DFT results

PBEsol + defect scattering theory run on Al2La (space group Fd-3m), chlorine displaced off-center from the aluminum lattice site (remark: not checked against measurements) finished: residual resistivity increase per at.% of defects, dilute limit = 38.2 μΩ cm per at.%
PBEsol on HSE06 geometries run on beta-Ga2O3 (space group C2/m), Cr on Ga's site, charge +2, spin 1/2, on the Ga site with 4 O at a mean 1.84 Å, about Cs symmetry, nucleus: Cr with 4 O at 1.67 to 1.71 Å, part of the defect and with the most spin (remark: transition-metal guests' couplings missed their lab check; the orbital term is left out, and may be large) finished: ⁵³Cr isotropic hyperfine parameter a = 15.6 MHz, ⁵³Cr dipolar hyperfine coupling A_dip (A∥ = A_iso + 2A_dip) = -21.6 MHz
r²SCAN+rVV10//rev-vdW-DF2 run on reaction Ru(acac)3(g) + 3 CH3OH(g) → Ru(s) + 15/2 CH3CHO(g) + 3/2 CH2CO(g), acac: acetylacetonate (remark: this method missed its lab check, putting depositions too far uphill) finished: ΔE_rxn (electronic) = 5.21 eV, reaction Gibbs energy at 200 °C with all gaseous species at partial pressures of 1 bar = 0.17 eV, reaction Gibbs energy at 300 °C with all gaseous species at partial pressures of 1 bar = -0.74 eV, reaction Gibbs energy at 400 °C with all gaseous species at partial pressures of 1 bar = -1.63 eV
r²SCAN + spin-orbit coupling run on BaPtSn3 (space group I4mm), after r2SCAN structural relaxation finished: average Fermi velocity = 7.47 ×10⁵ m/s
r²SCAN-D4//ωB97X-D3(BJ) run on gaseous PFBr2, name: dibromofluorophosphine (remark: not checked against measurements) finished: AIE = 9.54 eV, EA (adiabatic) = 1.64 eV, first VDE of the corresponding monoanion = 3.56 eV
ωB97M-V/SMD//B3LYP-D4 with no outer waters run on Au(NO3)(H2O)3²⁺ (aq), square planar, singlet, ligand bound by 1 O; ligand, in any protonation state: nitrate finished: IAO charge on Au = 1.59 e, Σq_IAO over the NO3 ligand = -0.52 e, mean net charge per inner-sphere water molecule in the intrinsic atomic orbital basis = 0.31 e, charge of the most positive hydrogen atom in the intrinsic atomic orbital basis = 0.480 e
rev-vdW-DF2 run on CF3 adsorbed on bare cubic TaN(100), distorted, coverage 0.65 per nm², reacted: split into CF2 (on Ta) and F (on Ta), 1 C-F bond opened (remark: the same calculation in r2SCAN+rVV10 missed its lab check; the thin slab distorts; the surface is metastable, as it has a lower form; other products may be lower) finished: reactive adsorption energy relative to the gas-phase molecule (negative = exothermic) = -4.01 eV
HISS + transition-state theory with r²SCAN prefactors run on interstitial molecular H2 in amorphous In-Ga-Zn-O with In:Ga:Zn of 2:1:3, mean across sites adjacent to voids (remark: a learned potential made the glass; not checked against measurements) finished: log10 of the rate per second for H2 converting to one H on a metal site and a hydroxyl, lowest-barrier path, charge 0, at 100 °C = 5.6, log10 of the rate per second for H2 converting to one H on a metal site and a hydroxyl, lowest-barrier path, charge 0, at 250 °C = 7.5, log10 of the rate per second for H2 converting to one H on a metal site and a hydroxyl, lowest-barrier path, charge 0, at 400 °C = 8.5
ωB97M-V/SMD//B3LYP-D4 run on aqueous reaction H2O + [PH(O)2(OPH(O)(OH))]⁻ → PH(O)(OH)2 + [PH(O)2(OH)]⁻, non-ionized species at 1 mol·L⁻¹ in pure water, solvent not modeled explicitly (remark: checked against only a few measurements) finished: reaction Gibbs energy Δ_rG at 25 °C = -2.8 kJ/mol, electronic energy of reaction = 14.9 kJ/mol
DD-RSH-CAM run on B-Ta2O5 (space group C2/c), interstitial Ti finished: closest titanium–oxygen distance, charge state +4 = 1.84 Å, closest titanium–oxygen distance, charge state +3 = 1.91 Å, closest titanium–oxygen distance, charge state +2 = 2.00 Å, closest titanium–oxygen distance, charge state +1 = 2.01 Å, closest titanium–oxygen distance, charge state 0 = 2.03 Å
PBE0-D3(BJ)//ωB97X-D3(BJ) run on the gas-phase dissociative electron attachment e⁻ + MoCl3(OtBu) → MoCl2(OtBu)⁻ + Cl (remark: not checked against measurements) finished: thermochemical reaction threshold ΔE(0 K) = 1.87 eV
HSE06+rVV10 on r²SCAN+rVV10 geometries run on Ga adatom on free-standing 1L 1H-WSe2 with one V_W point defect, relaxed adsorption geometry, approach from above, periodic sheet of 80 atoms finished: highest occupied eigenvalue aligned to the electrostatic vacuum potential on the atom's side = -5.40 eV, bottom empty electronic level, measured from the vacuum level on the side where the atom sits = -4.50 eV
DFT-r2SCAN run on amorphous InGaZnO4 generated with a cooling rate of 3 K/ps, O atom (bonded to 2 Ga and 1 Zn; 2.65 Å from the defect) at interstitial H (charge +1; as a hydroxyl; nearest metals Ga at 2.4 Å, In at 2.6 Å, Zn at 2.7 Å, Zn at 2.7 Å and Ga at 2.9 Å) (remark: not checked against measurements; a learned potential made the glass; without the cell's charged background, about 0.2 eV higher per unit of positive charge; with the core hole its sign may differ) finished: O 1s binding energy shift in the initial-state approximation, relative to the O mean in the pristine film = 0.04 eV, ΔE_B(O 1s, initial state) with respect to the same site in the defect-free cell = -0.09 eV
DFT-r2SCAN run on L12 scandium trialuminide, In atom occupying an Al lattice site (remark: not checked against measurements) finished: relaxation volume = 6.9 Å3, minimum dE_f/dε over defect orientations for biaxial tensile strain in the (001) plane = -73 meV/%, biaxial strain coefficient of the defect formation energy ((001) plane, tensile positive), highest value over all orientations = -61 meV/%, strain derivative of the defect formation energy for uniaxial stress along [100] (tensile strain positive), minimum over defect orientations = -30 meV/%, strain sensitivity of the defect formation energy under [100] uniaxial tensile stress, signed maximum over orientations = -20 meV/%
ωB97M-V//ωB97X-D3(BJ) run on gaseous AlMeF2, name: difluoro(methyl)aluminium finished: weight of Al-centered 3p orbitals in the relaxed anion's excess-electron orbital = 36 %, weight of Al-centered 3s orbitals in the relaxed anion's excess-electron orbital = 30 %, weight of F-centered 2p orbitals in the relaxed anion's excess-electron orbital = 6 %, weight of C-centered 2p orbitals in the relaxed anion's excess-electron orbital = 5 %, added-electron orbital character not attributable to occupied free-atom shells (geometry-optimized anion) = 17 %, r_rms of the extra electron's orbital in the relaxed anion = 2.2 Å
DFT-HSE06 run on silicon, interstitial Ta, charge 0, spin 1/2, about C3v symmetry, nucleus: Si with 4 Si at 2.35 to 2.36 Å, 6.09 Å from the atom with the most spin, mean of 6 alike (remark: sensitive to the k-mesh; the isotropic part lacks core polarization) finished: ²⁹Si HFC A_xx (principal value of smallest magnitude) = -7.03 MHz, ²⁹Si principal hyperfine coupling constant (intermediate in magnitude) = -7.18 MHz, largest-magnitude principal value of the ²⁹Si hyperfine tensor = -8.65 MHz
transition-state theory on optB88-vdW//r²SCAN+rVV10 run on a-Si3N4 with 4.3 F/nm² and 4.3 NH/nm², reaction N-H* + Ru(tmm)(CO)3 → N-Ru(CO)3(tmm·H)* (Ru(tmm)(CO)3 = tricarbonyl(trimethylenemethane)ruthenium), 10 Pa gas pressure, 1.16 nm² cell (remark: r2SCAN+rVV10 missed its lab check on sticking probabilities; its edge-sharing tetrahedra may be unusually reactive; one patch of a glass that a learned potential made; the saddle may be that of another motion; the slab has a lower form) finished: E_a(from adsorbed state, 250 °C) in the Arrhenius rate law = 1.36 eV, log10 k_fwd (k_fwd in s⁻¹, adsorbed reactant) at 250 °C = -0.6, log10 of the reverse rate constant in s⁻¹ at 250 °C = 2.5, log10(forward TOF / s⁻¹) at 250 °C, without the back reaction = -6.8
RPBE on r²SCAN+rVV10 geometries run on Pd adatom on freestanding h-BN monolayer with one B vacancy and 3 O substituents on its rim (remark: not checked against measurements) finished: ΔE‡ for passage through the sheet, relative to the landing site = 2.02 eV
DD-RSH-CAM run on rutile TiO2 (space group P42/mnm), Gd on Ti's site finished: closest gadolinium–oxygen distance, charge state +1 = 2.15 Å, Δr(Gd) from the lattice site, q = +1 = 0.51 Å, closest gadolinium–oxygen distance, charge state -1 = 2.17 Å, Δr(Gd) from the lattice site, q = -1 = 0.23 Å
PBE0-D3(BJ) run on gas-phase reaction [Lu(OtBu)3]2 → 2 Lu(OtBu)3 (remark: not checked against measurements) finished: dissociation enthalpy ΔH at 298 K = 324.0 kJ/mol, entropy of reaction, ΔS_rxn (T = 298 K, P = 1 bar) = 273 J/(mol K)
rev-vdW-DF2 run on rhodium(III) oxide(II) (remark: not checked against measurements) finished: Δ_fG at T = 200 °C, harmonic, referenced to Rh(s) + O2(g) at p(O2) = 1 bar = -0.522 eV atom⁻¹, Δ_fG at T = 300 °C, harmonic, referenced to Rh(s) + O2(g) at p(O2) = 1 bar = -0.462 eV atom⁻¹, Δ_fG at T = 400 °C, harmonic, referenced to Rh(s) + O2(g) at p(O2) = 1 bar = -0.403 eV atom⁻¹
RPBE ΔSCF on r²SCAN+rVV10 geometries run on bare Rh(111), surface Rh atom (bonded to 9 Rh, and to 2 C of the adsorbate; 0.1 Å below the adsorbate-free surface's top heavy atom; one of 2 alike) beside intact adsorbed benzotriazole, coverage 1.01 per nm² (remark: its lab check passed, but had no case like this) finished: binding energy of the Rh 3d5/2 photoemission line (zero at the Fermi level, calibrated using one measured line) = 307.02 eV, ΔBE(Rh 3d5/2) vs. the substrate peak = -0.20 eV
r²SCAN ΔSCF on r²SCAN+rVV10 geometries run on clean RuAl(110) slab, N atom (in C6H18N3Si; bonded to 2 C and Si, and to Ru of the surface) of reacted SiH(NMe2)3 (split into C6H18N3Si (on Ru) and H (on Ru)), adsorbate coverage of 1.00 per nm² (remark: its lab check passed, but had no case like this; other products may be lower) finished: binding energy of the N 1s photoemission line (zero at the Fermi level, calibrated using one measured line) = 398.74 eV
r²SCAN+rVV10 run on (Gd,Ti):Hf0.5Zr0.5O2, tetragonal P42/nmc, 12.5% Gd plus 6.25% Ti cation-site substitution with compensating vacancies on 3.12% of O sites, unstressed, disorder represented by a single Hf13Zr13Gd4Ti2O62 quasirandom cell (remark: the tetragonal cell is distorted, and is tetragonal only on average) finished: ⟨Z*⟩ of Gd = 4.04 e, ⟨Z*⟩ of Hf = 5.26 e, ⟨Z*⟩ of Zr = 5.37 e, ⟨Z*⟩ of Ti = 4.61 e, ⟨Z*⟩ of O = -2.64 e
r²SCAN molecular dynamics run on hydroxylated monoclinic HfO2(001), with 7.6 bridging OH per nm², recoil ejection of OH from the surface, kick along the outward normal to the group OH as a whole, which has 2 O-Hf bonds to the surface and whose O lies 0.51 Å below the highest atom, 1.06 nm² cell at 0 K, one trajectory after a recoil of 7.952 eV finished: magnetisation integrated within the OH group's atomic spheres at t = 5.79 fs = 0.00 Bohr magnetons, magnetisation integrated within the OH group's atomic spheres at t = 12.15 fs = 0.00 Bohr magnetons, magnetisation integrated within the OH group's atomic spheres at t = 19.34 fs = 0.00 Bohr magnetons, magnetisation integrated within the OH group's atomic spheres at t = 26.09 fs = 0.00 Bohr magnetons, magnetisation integrated within the OH group's atomic spheres at t = 35.02 fs = 0.00 Bohr magnetons, magnetisation integrated within the OH group's atomic spheres at t = 45.38 fs = 0.30 Bohr magnetons
scalar-relativistic LDA run on single gas-phase pair of neutral Se and Tl atoms, zero of energy at infinitely separated atoms, lowest electronic state obtained (remark: not checked against measurements; lacks spin-orbit coupling, which matters here) finished: two-body interaction energy at 1.1 Å separation = 143.1 eV, two-body interaction energy at 1.2 Å separation = 90.37 eV, two-body interaction energy at 1.3 Å separation = 57.28 eV, two-body interaction energy at 1.4 Å separation = 36.03 eV, two-body interaction energy at 1.5 Å separation = 22.12 eV, two-body interaction energy at 1.6 Å separation = 12.93 eV
HISS run on missing O atom with N added, near the boundary of amorphous Al2O3 on amorphous In3GaZn2O8, a-In3GaZn2O8 side of interface 2, d = 0.6 Å (remark: one site in one model; not checked against measurements) finished: binding energy of N relative to a free N atom (positive if bound), charge state +1 before and after binding = 4.24 eV, binding energy of N relative to a free N atom (positive if bound), charge state 0 before and after binding = 5.18 eV
DFT-PBEsol run on amorphous SiO2 with 4.1 OH per nm², band of the C-C stretch of CH bonded to two C (mixed with the bend of CH bonded to two C; the highest in wavenumber of 4 such; 2 modes per cell) at the reacting site after the step O-H* + SiPh(OMe)3 → O-SiPh(OMe)2* + MeOH, 1.5 nm² cell (remark: not checked against measurements; one small patch, and a learned potential made the glass; the product may have lower forms) finished: infrared band strength per cell for out-of-plane polarisation = 0.1 km/mol
HSE06 ΔSCF on r²SCAN geometries run on amorphous In-Ga-Zn oxide (In:Ga:Zn = 1:2:1), Zn atom (neighbours O at 1.87, 1.87 and 2.04 Å; nearest metal Ga at 3.18 Å; 2.24 Å from the defect) at an O vacancy (charge +2; the missing O was bonded to 1 Ga and 3 Zn; nearest metals Zn at 2.2 Å, Zn at 2.4 Å, Ga at 2.7 Å, Zn at 2.9 Å and In at 3.5 Å) (remark: not checked against measurements; a learned potential made the glass; without the cell's charged background, about 0.2 eV higher per unit of positive charge) finished: Zn 2p BE shift vs. mean Zn BE of the defect-free film = 0.95 eV
transition-state theory on CCSD(T)//PBE0-D3(BJ) run on gas-phase reaction Se(NHtBu)2 → Se(NH2)(NHtBu) + Me2C=CH2 (remark: not checked against measurements) finished: log10(k∞/s⁻¹) at 200 °C = -17.0, log10(k∞/s⁻¹) at 300 °C = -11.6, log10(k∞/s⁻¹) at 400 °C = -7.8
PBEsol on rescaled r²SCAN geometries run on CoSi (space group P213), C migration by the interstitial mechanism (remark: not checked against measurements) finished: 3D migration energy barrier E_m without zero-point correction = 0.62 eV, ZPE-corrected 3D migration barrier (ZPE from r2SCAN) = 0.60 eV
r²SCAN+rVV10 run on freestanding ZrO2 membrane with (100) faces and 8 cation layers, derived from the polar oIII polymorph (Pca2_1), polarization along c, fluorine substituted for oxygen 2:1 on both surfaces, 2 O replaced per surface per 26 Å² cell (remark: not checked against measurements) finished: polar displacement at the film center normalized to the bulk value (along the bulk polar direction) = 101 %, magnitude of the in-plane cation off-centering relative to the anions at the slab center = 0.291 Å, size of the out-of-plane polar shift between the cation and anion sublattices in the middle of the film = 0.000 Å